potarite (PdHg) (P4/mmm, No. 123) by r²SCAN → elastic Debye temperature 194.7 K